DFT results

hexagonal Mg6Sr3Si5 [P63/m]
functional: r²SCAN
cell volume per atom: 23.4 Å^3/atom